Simulation summary

PbZrO3 in Amm2, holes by HSE06 with spin–orbit coupling → absolute Seebeck coefficient S(T = 600 K) at doping level N = 1e+18 cm⁻³ 538 μV K⁻¹, absolute Seebeck coefficient S(T = 600 K) at doping level N = 1e+19 cm⁻³ 342 μV K⁻¹, absolute Seebeck coefficient S(T = 600 K) at doping level N = 1e+20 cm⁻³ 166 μV K⁻¹, absolute Seebeck coefficient S(T = 600 K) at doping level N = 1e+21 cm⁻³ 97 μV K⁻¹
O2RbSc in R-3m, rhombohedral, electron carriers by r²SCAN with spin–orbit coupling → absolute Seebeck coefficient S(T = 600 K) at doping level N = 1e+18 cm⁻³ -633 μV K⁻¹, absolute Seebeck coefficient S(T = 600 K) at doping level N = 1e+19 cm⁻³ -435 μV K⁻¹, absolute Seebeck coefficient S(T = 600 K) at doping level N = 1e+20 cm⁻³ -242 μV K⁻¹, absolute Seebeck coefficient S(T = 600 K) at doping level N = 1e+21 cm⁻³ -85 μV K⁻¹
CuRhS2 in R-3m, holes by HSE06 with spin–orbit coupling → absolute Seebeck coefficient S(T = 600 K) at doping level N = 1e+18 cm⁻³ 735 μV K⁻¹, absolute Seebeck coefficient S(T = 600 K) at doping level N = 1e+19 cm⁻³ 537 μV K⁻¹, absolute Seebeck coefficient S(T = 600 K) at doping level N = 1e+20 cm⁻³ 339 μV K⁻¹, absolute Seebeck coefficient S(T = 600 K) at doping level N = 1e+21 cm⁻³ 148 μV K⁻¹
spinel N4Sn3, p-type carriers by r²SCAN with spin–orbit coupling (remark: The undoped crystal's own electrons and holes change the coefficient by 10 μV/K or more up to 10¹⁹ per cm³ at 900 K, and the second set's often at heavier doping and lower temperature too. Those values, of which some even have their sign reversed, hang on the gap, and on giving electrons and holes the same relaxation time. r2SCAN usually makes a gap too narrow. HSE06 gives these bands a gap of 1.64 eV) → absolute Seebeck coefficient S(T = 600 K) at doping level N = 1e+18 cm⁻³ 874 μV K⁻¹, absolute Seebeck coefficient S(T = 600 K) at doping level N = 1e+19 cm⁻³ 684 μV K⁻¹, absolute Seebeck coefficient S(T = 600 K) at doping level N = 1e+20 cm⁻³ 485 μV K⁻¹, absolute Seebeck coefficient S(T = 600 K) at doping level N = 1e+21 cm⁻³ 286 μV K⁻¹
BiF5Ge in P1, triclinic, p-type carriers by r²SCAN with spin–orbit coupling (remark: The holes are so heavy that they may hop rather than move in bands, which the calculation assumes) → absolute Seebeck coefficient S(T = 600 K) at doping level N = 1e+18 cm⁻³ 780 μV K⁻¹, absolute Seebeck coefficient S(T = 600 K) at doping level N = 1e+19 cm⁻³ 582 μV K⁻¹, absolute Seebeck coefficient S(T = 600 K) at doping level N = 1e+20 cm⁻³ 384 μV K⁻¹, absolute Seebeck coefficient S(T = 600 K) at doping level N = 1e+21 cm⁻³ 188 μV K⁻¹
OSb2Sr2Zn2 in P6_3/mmc, hexagonal, electron carriers by HSE06 with spin–orbit coupling → absolute Seebeck coefficient S(T = 600 K) at doping level N = 1e+18 cm⁻³ -567 μV K⁻¹, absolute Seebeck coefficient S(T = 600 K) at doping level N = 1e+19 cm⁻³ -370 μV K⁻¹, absolute Seebeck coefficient S(T = 600 K) at doping level N = 1e+20 cm⁻³ -182 μV K⁻¹, absolute Seebeck coefficient S(T = 600 K) at doping level N = 1e+21 cm⁻³ -50 μV K⁻¹
As4CaIn2Sr2 in C2/m, monoclinic, electron carriers by HSE06 with spin–orbit coupling → absolute Seebeck coefficient S(T = 600 K) at doping level N = 1e+18 cm⁻³ -510 μV K⁻¹, absolute Seebeck coefficient S(T = 600 K) at doping level N = 1e+19 cm⁻³ -318 μV K⁻¹, absolute Seebeck coefficient S(T = 600 K) at doping level N = 1e+20 cm⁻³ -159 μV K⁻¹, absolute Seebeck coefficient S(T = 600 K) at doping level N = 1e+21 cm⁻³ -46 μV K⁻¹
H4MgSr in Cmc2_1, orthorhombic, p-type carriers by r²SCAN with spin–orbit coupling → absolute Seebeck coefficient S(T = 600 K) at doping level N = 1e+18 cm⁻³ 582 μV K⁻¹, absolute Seebeck coefficient S(T = 600 K) at doping level N = 1e+19 cm⁻³ 386 μV K⁻¹, absolute Seebeck coefficient S(T = 600 K) at doping level N = 1e+20 cm⁻³ 204 μV K⁻¹, absolute Seebeck coefficient S(T = 600 K) at doping level N = 1e+21 cm⁻³ 94 μV K⁻¹
BBrMg2N2 in C2/c, monoclinic, p-type carriers by r²SCAN with spin–orbit coupling → absolute Seebeck coefficient S(T = 600 K) at doping level N = 1e+18 cm⁻³ 746 μV K⁻¹, absolute Seebeck coefficient S(T = 600 K) at doping level N = 1e+19 cm⁻³ 548 μV K⁻¹, absolute Seebeck coefficient S(T = 600 K) at doping level N = 1e+20 cm⁻³ 351 μV K⁻¹, absolute Seebeck coefficient S(T = 600 K) at doping level N = 1e+21 cm⁻³ 162 μV K⁻¹
O8SnZr3 in I-42m, tetragonal, p-type carriers by r²SCAN with spin–orbit coupling → absolute Seebeck coefficient S(T = 600 K) at doping level N = 1e+18 cm⁻³ 847 μV K⁻¹, absolute Seebeck coefficient S(T = 600 K) at doping level N = 1e+19 cm⁻³ 649 μV K⁻¹, absolute Seebeck coefficient S(T = 600 K) at doping level N = 1e+20 cm⁻³ 452 μV K⁻¹, absolute Seebeck coefficient S(T = 600 K) at doping level N = 1e+21 cm⁻³ 259 μV K⁻¹
MgGe2O5 in C2/c, holes by r²SCAN with spin–orbit coupling → absolute Seebeck coefficient S(T = 600 K) at doping level N = 1e+18 cm⁻³ 789 μV K⁻¹, absolute Seebeck coefficient S(T = 600 K) at doping level N = 1e+19 cm⁻³ 590 μV K⁻¹, absolute Seebeck coefficient S(T = 600 K) at doping level N = 1e+20 cm⁻³ 393 μV K⁻¹, absolute Seebeck coefficient S(T = 600 K) at doping level N = 1e+21 cm⁻³ 202 μV K⁻¹
Ba3Nb2O9Sr in P6_3/mmc, hexagonal, electron carriers by HSE06 with spin–orbit coupling → absolute Seebeck coefficient S(T = 600 K) at doping level N = 1e+18 cm⁻³ -740 μV K⁻¹, absolute Seebeck coefficient S(T = 600 K) at doping level N = 1e+19 cm⁻³ -542 μV K⁻¹, absolute Seebeck coefficient S(T = 600 K) at doping level N = 1e+20 cm⁻³ -346 μV K⁻¹, absolute Seebeck coefficient S(T = 600 K) at doping level N = 1e+21 cm⁻³ -157 μV K⁻¹